## GePt5Sc [P4/mmm], (001) surface
r²SCAN results
E_vac − EF: 5.11 eV

## AcCuSb2 [I4/mmm], (105) surface
PBEsol results
E_vac − EF: 3.94 eV

## SrPb2Bi [P4/mmm], (112) surface
r2SCAN+rVV10 results
E_vac − EF: 3.42 eV

## As2Cu2Hf [P-3m1], (0001) surface
r²SCAN results
E_vac − EF: 4.88 eV

## InPd2Sr2 [C2/c], (110) surface
r2SCAN+rVV10 results
E_vac − EF: 2.38 eV

## Ba2O [P-3m1], (01-11) surface
r2SCAN+rVV10 results
E_vac − EF: 2.57 eV

## HfZr2Ni2 [P4/mbm], (111) surface, no spin
r²SCAN results
E_vac − EF: 3.96 eV

## BePt [P213], (100) surface
r²SCAN results
E_vac − EF: 5.10 eV

## AuHf2 [P63/mmc], (0001) surface
r²SCAN results
E_vac − EF: 3.89 eV

## Al3CoTi2 [R-3m], (11-20) surface
r²SCAN results
E_vac − EF: 4.27 eV

## Co5GeRh6 [P-3m1], (0001) surface
r²SCAN results
E_vac − EF: 4.91 eV

## Ru4Si5Ti [P4/mmm], (112) surface
r²SCAN results
E_vac − EF: 4.55 eV